Simulation summary

PBEsol predicts that Ti incorporated on the Sc sublattice (next to 2 Cu and 10 Si) in Sc2CuSi3 (space group Fmmm) (site fraction 1/12) has a DOS within ~0.4 eV of EF of 0.349 states/eV per atom.

LDA predicts that CoNi3Al4 (space group Pmmm) has a DOS within ~0.4 eV of EF of 0.502 states/eV per atom.

LDA predicts that platinum dibismuthide (PtBi2) (space group P-3m1) has a DOS within ~0.4 eV of EF of 0.553 states/eV per atom.

PBEsol gives Na incorporated on the Al sublattice (site 2 of 2) in D022 niobium trialuminide (x_Na = 2.08%) a DOS within ~0.4 eV of EF of 0.240 states/eV per atom.

AM05 gives Ni incorporated on the Fe sublattice in FeAuZn (space group P4/nmm) (site fraction 1/8) a DOS within ~0.4 eV of EF of 0.582 states/eV per atom, a spin polarization near the Fermi level of -33.58 %, a net spin magnetization integrated over the cell of 16.5 μ_B and a largest on-site spin moment of 2.397 μ_B.

r2SCAN gives the neutral Ni vacancy in LaNiAgSi2 (space group P4/nmm) (calculated in a cell of 30 atoms) a DOS within ~0.4 eV of EF of 0.391 states/eV per atom.

HSE12s predicts that La6Sc3PdIr11Sb9 (space group C222) has a DOS within ~0.4 eV of EF of 0.443 states/eV per atom.

LDA predicts that the neutral S vacancy (site 2 of 3) in FeTa2S6 (space group C2/m) (calculated in a cell of 27 atoms) has a DOS within ~0.4 eV of EF of 0.449 states/eV per atom, a spin polarization near the Fermi level of -54.10 %, a net spin magnetization integrated over the cell of 6.538 μ_B and a largest on-site spin moment of 2.813 μ_B.

HSE06+D3(BJ) gives a neutral S vacancy (next to 1 Nb and 2 Sn) in SnHfNb2S8 (space group P2/m) (24-atom cell) a DOS within ~0.4 eV of EF of 0.282 states/eV per atom.

HSE06 predicts that Cu10Zn8InSn (space group I4/mmm) has a DOS within ~0.4 eV of EF of 0.185 states/eV per atom.

r2SCAN gives a neutral W vacancy in Ti2WCo (space group P4/mmm) (32-atom cell) a DOS within ~0.4 eV of EF of 0.871 states/eV per atom, a spin polarization near the Fermi level of 6.93 %, a net spin magnetization integrated over the cell of 2.742 μ_B and a largest on-site spin moment of 1.303 μ_B.

GFN1-xTB (tight binding) predicts that the neutral Si vacancy (site 2 of 2) in Ge7Si2C3 (space group Cm) (calculated in a cell of 36 atoms) has a DOS within ~0.4 eV of EF of 0.235 states/eV per atom.

HSEsol predicts that the neutral Zr vacancy (site 1 of 5) in HfZr12Al3 (space group P4/mmm) (calculated in a cell of 32 atoms) has a DOS within ~0.4 eV of EF of 0.821 states/eV per atom.

LDA predicts that ZrPt2Se6 (space group P-3m1) has a DOS within ~0.4 eV of EF of 0.183 states/eV per atom.

PBEsol predicts that a neutral La vacancy (site 1 of 4) in CaLa9Y2 (space group P4/mmm) (24-atom cell) has a DOS within ~0.4 eV of EF of 1.490 states/eV per atom.

HSE12s gives Y2Ir4CoSi3 (space group P-4m2) a DOS within ~0.4 eV of EF of 0.406 states/eV per atom, a spin polarization near the Fermi level of -5.01 % and a largest on-site spin moment of 2.290 μ_B.

PBEsol gives Cd incorporated on the Al sublattice (next to 1 Al, 10 Fe and 3 Ga) in Fe7GaAl4 (space group P-3m1) (site fraction 1/12) a DOS within ~0.4 eV of EF of 0.790 states/eV per atom, a spin polarization near the Fermi level of -29.34 %, a net spin magnetization integrated over the cell of 39.21 μ_B and a largest on-site spin moment of 2.239 μ_B.

LDA predicts that N substituting for O in La3ScO (space group R-3m) (1 in 7) has a DOS within ~0.4 eV of EF of 0.991 states/eV per atom.

r2SCAN predicts that Zr2GaN (space group R3m) has a DOS within ~0.4 eV of EF of 0.367 states/eV per atom.

r2SCAN+D3(BJ) predicts that Ti2As (space group P31m) has a DOS within ~0.4 eV of EF of 0.929 states/eV per atom.

PBEsol gives the neutral Hf vacancy (3-fold site) in Hf4C3Ge (space group P6_3/mmc) (calculated in a cell of 48 atoms) a DOS within ~0.4 eV of EF of 0.217 states/eV per atom.

HSE06 gives a neutral Ti-on-Al antisite (site 1 of 3) in Ti2Cu3Al3 (space group Pmmm) (calculated in a cell of 32 atoms) (remark: doubtful: the average over energy may be far from the value at the Fermi level itself, and can even change the other way) a DOS within ~0.4 eV of EF of 0.539 states/eV per atom.

HSEsol predicts that a neutral Ti vacancy in TiV2Ru (space group F-43m) (32-atom cell) has a DOS within ~0.4 eV of EF of 0.897 states/eV per atom.

v2-sregTM gives Ge substituting for Sb in Ti2SbS (space group R3m) (1 in 16) a DOS within ~0.4 eV of EF of 0.685 states/eV per atom.

SOGGA11 predicts that Zr incorporated on the Ta sublattice (site 1 of 3) in Ta3Nb2C2N3 (space group P3m1) (site fraction 1/12) has a DOS within ~0.4 eV of EF of 0.459 states/eV per atom.

r2SCAN predicts that a neutral Ga-on-Au antisite in BaAu2Ga2 (space group I4/mmm) (calculated in a cell of 25 atoms) has a DOS within ~0.4 eV of EF of 0.454 states/eV per atom.

r2SCAN+SOC predicts that Pt3Ag3Te8 (space group R-3m) has a DOS within ~0.4 eV of EF of 0.515 states/eV per atom.

r2SCAN+rVV10 gives Ca2Zn4InGa3 (space group P-4m2) a DOS within ~0.4 eV of EF of 0.312 states/eV per atom.

r2SCAN+SOC gives Ru incorporated on the Ir sublattice (11-fold site) in Mg2Ta2Ir3 (space group R-3m) (site fraction 1/12) a DOS within ~0.4 eV of EF of 0.351 states/eV per atom.

HSE12s gives PtAs (space group P-3m1) a DOS within ~0.4 eV of EF of 0.337 states/eV per atom.

r2SCAN predicts that S incorporated on the N sublattice in ordered Sc1.5Al0.5N (space group P6_3/mmc) (site fraction 1/16) has a DOS within ~0.4 eV of EF of 0.322 states/eV per atom.

r2SCAN+rVV10+SOC predicts that neutral B in an interstitial position in Hf2Ta3VC6 (space group C2/m) (calculated in a cell of 36 atoms) has a DOS within ~0.4 eV of EF of 0.277 states/eV per atom.